Simulation summary

- CdY2Ag in P4/mmm: MS2 ΔE$_f$ -0.37 eV per atom
- rhombohedral HfNF in R$\bar{3}$m: BLYP ΔE$_f$ -2.60 eV per atom
- tetragonal indium orthovanadate in I4$_1$/a: r²SCAN ΔE$_f$ -2.23 eV per atom
- CaSr4Se3S2 in Cm: GGA-PBEsol ΔE$_f$ -2.11 eV per atom